[r2SCAN on HSE06 geometries] monoclinic HfO2, Mn-for-Hf substitution, charge 0, spin 3/2, about C1 symmetry, nucleus: O with 1 Mn at 1.84 Å and 2 Hf at 2.09 to 2.15 Å, 1.84 Å from the atom with the most spin: ¹⁷O quadrupole coupling constant = -4.62 MHz, net spin within the atom's Voronoi cell = 0.043 electrons
[r2SCAN on HSE06 geometries] bixbyite In2O3, Ru-for-In substitution, charge +2, spin 3/2, on the In site with 6 O at a mean 2.18 Å, about S6 symmetry, nucleus: O with 1 Ru at 1.96 Å and 3 In at 2.24 to 2.33 Å, 1.96 Å from the atom with the most spin, mean of 6 alike: ¹⁷O quadrupole coupling constant = -3.59 MHz, net spin within the atom's Voronoi cell = 0.106 electrons